{"compound": "AlNi6V", "space_group": "P4/mmm, #123", "method": "DFT-r2SCAN", "states at the Fermi level [per eV per atom]": 0.15}